Calculated properties

Au3Al in Pm-3m was studied in PET-OMAD-S (machine-learned potential), where its atomic volume equals 16 Å³/atom.